Simulation summary

When HoCoAl in Amm2 is calculated with PBE, the volume per atom is 17.3 Å3/atom.